Calculated properties

We ran PBEsol on a (10-10)-oriented surface of AlAuHf (space group #189) (5.8 Å film) and found that its density of states within about 0.2 eV of the Fermi energy is 0.961 states/eV per atom.
When a (10-10)-oriented surface of TiPo (space group #194) (6.5 Å film) is calculated with N12, the density of states within about 0.2 eV of the Fermi energy is 1.160 states/eV per atom.
We ran r2SCAN on a (100) film of Hf2TaSi2 (about 14 Å thick (on the ordered crystal's own axes), with Zr for the outermost Hf) and found that its density of states within about 0.2 eV of the Fermi energy is 0.660 states/eV per atom.
We ran PBEsol on a (100)-oriented film of PdRhLaSbAs (about 9 Å thick (on the ordered crystal's own axes), with Ir for the outermost Rh) and found that its density of states within about 0.2 eV of the Fermi energy is 0.593 states/eV per atom.
We ran LDA on the (110) surface of Cu7Al3 (space group C2/m) (10.7 Å film) and found that its density of states within about 0.2 eV of the Fermi energy is 0.326 states/eV per atom.
We ran HSE06 on the (110) surface of V2MoSi (space group Ama2) (3.8 Å film) and found that its density of states within about 0.2 eV of the Fermi energy is 0.670 states/eV per atom.
We ran r2SCAN+D3(BJ)-ATM on a (10-10)-oriented surface of IrSc3O (space group #167) (3.5 Å film) and found that its density of states within about 0.2 eV of the Fermi energy is 0.686 states/eV per atom.
We ran HSE06 on a (10-10)-oriented surface of In3Sb2 (space group #164) (8.5 Å film) and found that its density of states within about 0.2 eV of the Fermi energy is 0.326 states/eV per atom.
When a (010)-oriented surface of NiNbTi (space group #46) (12.1 Å film) is calculated with HLE17, the density of states within about 0.2 eV of the Fermi energy is 1.308 states/eV per atom.
We ran HSE06+D3(BJ) on a sheet of VSb3Se8 (space group R-3m) (1 layer) and found that its density of states within about 0.2 eV of the Fermi energy is 0.122 states/eV per atom and its maximum local spin moment is 2.063 μ_B.
When a (100)-oriented surface of SnAu (space group #62) (17.3 Å film) is calculated with HSE06, the density of states within about 0.2 eV of the Fermi energy is 0.385 states/eV per atom.
We ran r2SCAN on a (101)-oriented surface of In3Zn2 (space group #127) (12.6 Å film) (remark: doubtful) and found that its density of states within about 0.2 eV of the Fermi energy is 0.407 states/eV per atom.
When the (110) surface of orthorhombic NiGe (space group Pnma) (8.7 Å film) is calculated with PBEsol, the density of states within about 0.2 eV of the Fermi energy is 0.456 states/eV per atom.
We ran r2SCAN on the (100) surface of BaPt2Zn4 (space group P42/mnm) (3.9 Å film) and found that its density of states within about 0.2 eV of the Fermi energy is 0.237 states/eV per atom.
When a (100)-oriented surface of Nb5Ta8 (space group #2) (10.5 Å film) is calculated with PBEsol, the density of states within about 0.2 eV of the Fermi energy is 1.211 states/eV per atom.
When the (11-20) surface of Ca4PdAu2Ag (space group R-3m) (10.1 Å film) is calculated with HSE06, the density of states within about 0.2 eV of the Fermi energy is 0.458 states/eV per atom.